Calculated properties

r2SCAN meta-GGA gives the non-dissociated 60° dislocation in GaP [F-43m, No. 216] (Burgers vector 1/2⟨110⟩, line along ⟨110⟩, glide plane (111), core structure: glide set, with a 5/7 ring and a single period, dipole array with cores 19 Å apart) (remark: not checked against measurements) a shortest Ga–P bond at the P dislocation core of 2.29 Å, a maximum Ga–P bond length at the P core of 2.52 Å and a P-P bond length at the P core of 2.21 Å.